Computed values

Ni vacancy on Al-terminated D513 Ni2Al3(10-11), unreconstructed surface, lowest-energy termination by RPBE (remark: not checked against measurements) → ΔEf^eff vs. stoichiometric bulk at 300 °C 0.32 eV
Q³ α-cristobalite SiO2(101) surface (4.9 SiOH nm⁻²), band of the scissor of CH2 bonded to two C (one mode per cell) at the reacting site before the step O-Ru(EtCp)* + N2H4 → O-Ru(NHNH2)* + EtCpH (earlier: Ru(EtCp)(dmpd) binds at O-H and loses dmpd as Hdmpd; dmpd = 2,4-dimethylpentadienyl), cell area 1.6 nm² by r2SCAN+rVV10 → weight of the assigned motion in the band 73 %
diamond cubic Si (No. 227), (Si_i–Au_Si) defect complex, spin magnetic moments of 0 and 1 μB in charge states +1 and 0, respectively by HISS (remark: it has rearranged away from the named sites; one charge is never the lowest (negative U); one vibration describes it poorly; from an extrapolated curve; such values missed their lab check) → electron–phonon coupling strength (Huang–Rhys factor) in charge state 0, from the geometry of charge state +1 21
ferroelectric orthorhombic HfO2, (H_i–Ti_Hf) defect complex, charge 0, spin 1/2, about C1 symmetry, nucleus: Hf with 7 O at 2.05 to 2.30 Å, 3.37 Å from the atom with the most spin by DD-PBE0 on HSE06 geometries (remark: the electron may be partly the host's own) → spin density integrated over the atom's Voronoi cell 0.002 electrons
O replacing a dangling-bond N atom whose three back-bonds go to Ga, near the HfO2/GaN(0001) interface, 1.3 Å into the GaN from its (000-1) nitrogen-face interface with HfO2 (interface 2) by HSE06 (remark: one site in one model) → integrated spin density in charge state 0 0.00 μB, shortest bond length of the O atom, to Ga, charge state 0 1.916 Å, IAO-based partial atomic charge on O at total charge 0 -0.75 e
Al3Y (P63/mmc), interstitial C next to a vacancy of Al by r²SCAN (remark: not checked against measurements; probably only metastable against splitting into two defects) → relative formation energy of C (most stable site = 0) under extreme Al-rich conditions, at which a native defect forms at no energy cost 2.25 eV, relative formation energy of C (most stable site = 0) under extreme Y-rich conditions, at which a native defect forms at no energy cost 1.07 eV, defect formation energy relative to the lowest-energy C site, with chemical potentials halfway between their extremes 1.66 eV
amorphous phase of InGaZnO4 (270 K/ps quench), O atom (neighbours Ga at 1.81 Å (which has 4 O), In at 2.07 Å (5 O), In at 2.14 Å (4 O); 4.47 Å from the defect) at an O vacancy holding one H (charge 0; as H on metal; the missing O was bonded to 2 In and 1 Zn; nearest metals In at 2.0 Å, Zn at 2.1 Å, In at 2.6 Å, Ga at 3.2 Å and Ga at 3.3 Å) by r²SCAN (remark: not checked against measurements; a learned potential made the glass; it may ionize in a larger cell; this form is never the stable one in HSE06) → oxygen-17 isotropic hyperfine coupling (HFC) -64.9 MHz, smallest-magnitude ¹⁷O A-tensor principal component -58.0 MHz, ¹⁷O HFC tensor principal value of intermediate magnitude -58.4 MHz, largest-magnitude principal component of the oxygen-17 hyperfine interaction -78.1 MHz
non-crystalline In-Zn oxide of metal composition In:Zn = 1:1, Zn atom (bonded to 4 O; to 5 O without the defect; 2.08 Å from the defect) at an O vacancy (charge +2; the missing O was bonded to 2 In and 2 Zn; nearest metals Zn at 2.1 Å, Zn at 2.2 Å, In at 2.3 Å, In at 2.8 Å and In at 3.3 Å) by r²SCAN (remark: not checked against measurements; a learned potential made the glass; without the cell's charged background, about 0.2 eV higher per unit of positive charge; with the core hole its sign may differ) → initial-state contribution to the Zn 1s binding energy shift from the average over Zn atoms in the defect-free film 0.42 eV, defect-induced initial-state shift in the Zn 1s binding energy of the same atom 0.57 eV
vapor-phase exchange reaction of RuF5 with SiH3N(CH3)2 yielding Ru(N(CH3)2)F4 and SiH3F by ωB97X-D3(BJ) → entropy of activation ΔS‡ at 298 K and 1 bar for the quartet path, measured from the separated reactants -205.9 J/(mol K), ZPE(TS) − ZPE(reactants), quartet path, reactants at infinite separation 10.5 kJ/mol
a-In–Ga–Zn–O with cation ratio In:Ga:Zn = 3:1:2, O atom (neighbours Ga at 1.88 Å (which has 5 O), Zn at 2.07 Å (5 O), In at 2.08 Å (5 O), Zn at 2.27 Å (5 O); 3.16 Å from the defect) at an O vacancy (charge +2; the missing O was bonded to 3 In; nearest metals In at 2.5 Å, In at 2.6 Å, In at 3.0 Å, Zn at 3.2 Å and Zn at 3.4 Å) by LAK on r2SCAN geometries (remark: such values missed their lab check; a learned potential made the glass) → nuclear quadrupole coupling constant C_Q of ¹⁷O 3.27 MHz, asymmetry parameter of the nuclear quadrupole interaction 0.84
the reactant complex of the gas-phase abstraction InF3 + GeH3 → InF2 + GeH3F, doublet by ωB97X-D3(BJ) → length of the In–F bond that is cleaved in the reaction 1.95 Å, Mayer bond index of the In-F bond that the reaction cleaves 0.83, Ge-F internuclear distance for the bond formed in going from reactants to products 3.56 Å, Mayer bond index of the Ge-F bond that the reaction creates 0.03
amorphous In2O3, one H2 molecule, at one cell's lowest site, centred 2.06 Å from the nearest atom of the undisturbed glass, closest contact H to O 1.80 Å by r2SCAN+rVV10 (remark: not checked against measurements; a learned potential made the glass; for the intact gas, which may also react with the glass) → incorporation energy relative to the isolated gas species (negative if bound) -0.02 eV, change in zero-point energy on dissolution 0.13 eV
cleavage of AlCl3* into AlCl2* and Cl* on NiAl(110) with Al/Ni termination and 3.0 preadsorbed EtCp per nm², surface cell area 1.64 nm² by harmonic transition-state theory on r2SCAN+rVV10//rev-vdW-DF2 (remark: the same calculation in rev-vdW-DF2 missed its lab check on clean surfaces' barriers; may be too fast, as any rise to the separated fragments isn't counted) → log10 of the rate constant of the forward reaction in s⁻¹ at 200 °C 6.1, log10 of the rate constant of the forward reaction in s⁻¹ at 300 °C 7.3, log10 of the rate constant of the forward reaction in s⁻¹ at 400 °C 8.0
a free-standing (101) film of 6 cation layers cut from anatase (I41/amd) TiO2, 2×1 cell, bare, doped with 1 Sr for Ti and 1 O vacancy per 39 Å² cell, dopants in the middle layers by one-shot HSE06 on r2SCAN+rVV10 orbitals and geometries (remark: not checked against measurements; one-shot gaps come out too wide in this compound; the k-mesh can miss a band edge) → EEA on the high-vacuum-level side of the film 4.49 eV, E_vac − E_CBM on the side where the vacuum level is lower 4.07 eV, calculated band gap Eg (counting any surface states) 3.95 eV
diffusion of the Al self-interstitial along the coincidence interface of NiAl(110) with Ta-terminated WC-type TaN(0001), 13:20 heterointerface supercell, azimuthal angle 16.1°, misfit strain of 1.5% and -0.6% accommodated in TaN by r²SCAN (remark: this method missed its lab check; an idealized interface; the defect's lowest form includes an antisite, and might come apart) → E_seg relative to the same defect in bulk NiAl (negative = bound) -3.47 eV
a-In–Ga–Zn–O with cation ratio In:Ga:Zn = 5:1:6, O atom (neighbours Ga at 2.00 Å (which has 5 O), Zn at 2.01 Å (4 O), In at 2.06 Å (4 O), Zn at 2.06 Å (4 O); 1.72 Å from the defect) at an O vacancy (charge +2; the missing O was bonded to 2 In and 2 Zn; nearest metals Zn at 2.2 Å, In at 2.2 Å, Zn at 2.6 Å, In at 2.6 Å and Ga at 3.3 Å) by LAK ΔSCF on r2SCAN geometries (remark: not checked against measurements; a learned potential made the glass; without the cell's charged background, about 0.2 eV higher per unit of positive charge) → ΔEB(O 1s) with respect to the pristine-film O average 1.26 eV
one N atom on free-standing monolayer h-BN with a four-atom hole (one N and its three neighbours) whose 6 rim atoms are replaced by O by RPBE-D3(0) on r2SCAN+rVV10 geometries (remark: barely checked against measurements; a lower state that displaces an atom of the sheet isn't counted) → energy required to remove the atom from its most stable site to the free-atom state 0.08 eV, energy relative to ½ N2, at its deepest site 4.95 eV, deepest-site energy referenced to an adatom on the defect-free sheet 0.33 eV
w-AlN, point defect Mo_Al, charge -1, spin 2, about C1 symmetry, nucleus: Al with 4 N at 1.86 to 1.91 Å, 3.13 Å from the atom with the most spin by PBEsol on HSE06 geometries → spin density integrated over the atom's Voronoi cell 0.027 electrons
HCOOH(a) → HCOO(a) + H(a) on the Ru(0001) surface with a preadsorbed oxygen density of 5.9 atoms/nm², surface cell area 1.02 nm² by harmonic transition-state theory on r2SCAN+rVV10//rev-vdW-DF2 (remark: the same calculation in rev-vdW-DF2 missed its lab check on clean surfaces' barriers; any barrier to entering the layer is left out) → base-10 logarithm of the reaction probability per incident gas molecule at 300 °C, if not blocked by the layer 0.0
4H-SiC (P63mc), Cl on C's site next to Sc on Si's site, 4H polytype, charge -1, spin 1/2, on the hexagonal site of C and the quasi-cubic site of Si, about C1 symmetry, nucleus: Sc with 3 C at 2.06 to 2.14 Å and 1 Cl at 2.33 Å, part of the defect, 3.7 Å from the atom with the most spin by r2SCAN on HSE06 geometries → spin density integrated over the atom's Voronoi cell 0.008 electrons
6-cation-layer (01-11) free-standing slab of La2O3 in the hexagonal P-3m1 phase, indexed with a = 3.9 Å, b = 3.9 Å, c = 6.1 Å, clean slab biaxially strained by +2% by r2SCAN+rVV10 (remark: this method missed its lab check) → Δd_1,2/d_bulk (cation layers counted from the surface, average of both surfaces) -1.4 %, Δd_2,3/d_bulk (cation layers counted from the surface, average of both surfaces) 0.6 %, Δd_3,4/d_bulk (cation layers counted from the surface, average of both surfaces) -0.2 %
ZrO2(-111) (monoclinic, hydroxylated, bridging OH at 4.5 nm⁻²), surface Zr atom (bonded to 6 O; 1.4 Å below the adsorbate-free surface's top heavy atom) beside intact adsorbed EtCOOH, areal coverage of 0.75 per square nanometer by PBEsol ΔSCF on r2SCAN+rVV10 geometries (remark: its lab check passed, but had no case like this; at best metastable, as a reacted form is lower; a bond of the surface opens; less sure for a transition metal in a compound) → XPS chemical shift of Zr 3d5/2 from the substrate component 0.29 eV
zinc-blende AlP, point defect B_P, 1×10^20 uncharged defects per cm³, each with 2 unpaired electrons by PBEsol (partly with r2SCAN force constants) + T-matrix and Boltzmann transport (remark: the same calculation in r2SCAN missed its lab check; leaves out scattering by the defect's spin or reorientation; rough, as its electronic state depends on the k-points) → κL at 200 K 47.9 W/(m K), κL at 400 K 27.7 W/(m K), κL at 600 K 19.9 W/(m K)
reaction AlCl3* → AlCl2* + Cl* on Al-terminated θ-CuAl2(001) precovered with 2.2 dmap per nm², 1.83 nm² cell, dmap: 1-dimethylamino-2-propoxide by rev-vdW-DF2 (remark: this method missed its lab check on clean surfaces' barriers; the layer rearranges into a higher form than its reference, and a lower one may exist; the clean surface's cell may differ in width) → ΔΔE_TS (covered − clean, each vs. gas phase) 0.10 eV
GaN(10-10) passivated by one NH2 on each outermost Ga and one H on each outermost N, with 8.1 HCl per nm² adsorbed, 0.99 nm² surface cell by r2SCAN+rVV10 (remark: from a provisional projection) → ⟨ICOHP⟩ of H–N bonds, added H bound to 1 N -8.48 eV, ⟨ICOBI⟩(H–N), added H, CN_N = 1 0.80
wurtzite ZnO, point defect As_Zn, spin magnetic moments of 0 and 1 μB in charge states +3 and +2, respectively by HISS (remark: one charge is never the lowest (negative U); such values missed their lab check) → E_abs for electron photoemission to the conduction band from q = +2 (vertical) 2.47 eV, Eem for hole capture at q = +2 (vertical, if radiative) 0.99 eV
cubic BAs (F-43m), interstitial Mn by DD-RSH-CAM (remark: a lower state may be missing; less sure for a partly filled d or f shell; this method missed its lab check) → (+2/+1) charge transition level above the VBM 0.76 eV, (+2/+1) charge transition level below the CBM 1.03 eV, (+1/0) charge transition level above the VBM 1.30 eV, donor ionization energy (+1/0) 0.49 eV
osmium adatom on copper (100) by transition-state theory on RPBE with r2SCAN+rVV10's prefactor (remark: the same calculation in r2SCAN+rVV10 missed its lab check on barriers; the prefactor is assumed, and may be tenfold off) → atomic exchange rate per path, adatom with surface atom, at 25 °C 15000 s⁻¹, atomic exchange rate per path, adatom with surface atom, at 100 °C 700000 s⁻¹, atomic exchange rate per path, adatom with surface atom, at 250 °C 5.7e+07 s⁻¹, atomic exchange rate per path, adatom with surface atom, at 400 °C 6.6e+08 s⁻¹
zircon-type HfSiO4, (V_O–F_O) defect complex, charge -2, spin 1/2, about Cs symmetry, nucleus: Hf with 6 O at 2.09 to 2.33 Å and 1 F at 2.23 Å, 3.4 Å from the atom with the most spin by HSE06 (remark: hardly checked against measurements for such a metal; the orbital term is left out, and may be large; the isotropic part lacks core polarization) → ¹⁷⁷Hf Fermi contact hyperfine interaction -15.5 MHz, axial part (A∥ − A_iso)/2 of the ¹⁷⁷Hf hyperfine tensor -0.58 MHz
[Fe(C8H4O4)(H2O)4]+ in aqueous media, octahedral, sextet, ligand bound by 2 carboxyl O; ligand, in any protonation state: phthalate by B3LYP-D4/C-PCM with no outer waters → bond length r(O-H) at the H bearing the most positive charge 0.973 Å, E_ZPE 540.4 kJ/mol, CN_Fe 6
bixbyite Y2O3, point defect Fe_Y, charge -1, spin 2, on the Y site with 6 O at a mean 2.28 Å, about Ci symmetry, nucleus: O with 1 Fe at 2.23 Å and 3 Y at 2.24 to 2.30 Å, 2.23 Å from the atom with the most spin, mean of 2 alike by r2SCAN on HSE06 geometries → ¹⁷O CQ -1.98 MHz, spin density integrated over the atom's Voronoi cell 0.053 electrons
system of one Ar atom and an unsupported 1H-MoSe2 monolayer with one vacant Se site in its upper face, at the top of the permeation barrier by r2SCAN+rVV10 (remark: bonds of the sheet break open; new bonds form within the sheet) → sheet distortion energy ΔE_dist 5.95 eV, total m_spin 0.00 μB, m_opp,max within the PAW sphere 0.83 μB, largest local magnetic moment (magnitude, within the PAW sphere) 0.83 μB